PET-MAD, by classical dynamics run on ZnSiO3 (zinc metasilicate) [No. 67], element: Zn, temperature: 1200, vacancies: 2 finished: log10 of Zn's ionic conductivity (or its upper limit) at 1200 K with 2% of its sites empty, in dynamics under a universal potential = -1.78 S/cm, activation energy of Zn's diffusion with 2% of its sites empty, in dynamics under a universal potential = 0.39 eV